n = 2 Ruddlesden–Popper phase SrPr2Al2O7 by r2SCAN shifted to the HSE06 gap (remark: 4f levels left out) => onset of direct absorption at 1 per μm 6.10 eV, calculated onset above band gap 1.56 eV, onset of direct absorption at 10 per μm 6.63 eV, direct absorption at 589 nm 0.00 per μm, efficiency of an ideal solar cell 0.5 μm thick by direct absorption 0.0 %
monoclinic KCrP2O5S2 (C2) by r²SCAN => nearest neighbours (P–O) 1.51 Å, nearest neighbours (Cr–O) 1.98 Å, nearest neighbours (P–S) 2.02 Å, nearest neighbours (K–O) 2.75 Å
orthorhombic La8Au2Al (Imm2) by r²SCAN => colour CIELAB (L*) 86, colour CIELAB (a*) -1, colour CIELAB (b*) 4, colour CIELAB (C*) 4
orthorhombic NbP2O7 (niobium(IV) diphosphate) (Pca2_1) by r²SCAN => electron density of states mass 2.1 m_e, effective density of conduction states at 300 K 7.8e+19 per cm³, distance to the next conduction band of its spin 0.00 eV, distance to the conduction bottom of the other spin 0.48 eV, hole mass 7.3 m_e, hole density of states mass 3.8 m_e
monoclinic Li2NiRh2O6 (C2/m) by r2SCAN+U => states at the Fermi level per eV per atom of its element (Ni 3d) 0.22, states at the Fermi level per eV per atom of its element (Rh 4d) 0.78, states at the Fermi level per eV per atom of its element (O 2p) 0.22
Ho2CuB4O10 (P21/c) by r²SCAN (remark: 4f levels left out; 4f moments left out) => gap slope with pressure -7.0 meV/GPa, calculated gap slope with log volume 1.44 eV, calculated least direct gap slope with log volume 1.24 eV, log moment slope with log volume 0.10, hydrostatic bulk modulus 206 GPa
tetragonal Fr2RbTaPo4 (I-42m) by r2SCAN+rVV10 => field gradient Vzz (Fr) -21.4 ×10²¹ V/m², field gradient's asymmetry (Fr) 0.37, field gradient Vzz (Rb) -5.20 ×10²¹ V/m², field gradient's asymmetry (Rb) 0.00, quadrupole coupling size (Rb) 16.8 MHz, highest NQR line (Rb) 8.40 MHz
Mg6Pt5Zn (P2/m) by r²SCAN => volume 15.7 Å³/atom
monoclinic MgSc2NbN4 (P2/m) by r²SCAN (remark: metallic, and in good metals electrons carry most of the heat) => bulk over shear modulus 1.31, longitudinal sound speed 9.51 km/s, transverse sound speed 5.85 km/s, mean sound speed 6.46 km/s, Debye temperature 869 K, minimum lattice thermal conductivity 2.4 W/(m K)
hexagonal Mo2Mn3Fe (P6_3/mmc) by r²SCAN => elastic constant (C11) 288 GPa, elastic constant (C12) 90.5 GPa, elastic constant (C13) 86.0 GPa, elastic constant (C33) 346 GPa, elastic constant (C44) 111 GPa
orthorhombic Ru2Rh (Cmcm) by r²SCAN => elastic constant (C11) 569 GPa, elastic constant (C12) 193 GPa, elastic constant (C13) 180 GPa, elastic constant (C22) 557 GPa, elastic constant (C23) 181 GPa, elastic constant (C33) 643 GPa
hexagonal ScBi (scandium monobismuthide) (P6_3/mmc) by r2SCAN+rVV10 => unscreened plasma energy of free electrons 2.27 eV, least unscreened plasma energy over polarisations 2.11 eV, lowest plasmon 15.45 eV, sunlight absorbed by an opaque piece 55 %, daylight through a 10 nm film 26 %, width of hyperbolic range 0.00 eV